Simulation summary

Formula  Space group  Theory  Remark  Formation enthalpy [eV/atom]
Ru2Cu3PtAl6  P4/mmm, no. 123  PET-OMat-S (machine-learned potential)  -  -0.54
VSn4S4Se6  P3m1, no. 156  PET-OMat-S (machine-learned potential)  doubtful: it includes the strain energy of another functional's geometry  -0.37
FeCo  Pnma, no. 62  DFT-LDA  doubtful: it includes the strain energy of another functional's geometry  0.10
RuGe2  C2/m  PET-OMat-S (machine-learned potential)  -  -0.26